First-principles data

Crystal & Space group & Functional & Result \\
\hline
monoclinic V9Ir & #12 & r2SCAN & nearest neighbours (V–V) 2.51 Å; nearest neighbours (V–Ir) 2.58 Å \\
Au6Ga2Al & C2/m & r2SCAN & mean interband ε2 from 800 to 2500 nm 50 \\